First-principles data

According to EAM (force field), FePdPt2 (P4/mmm) has an incompressibility of 260 GPa.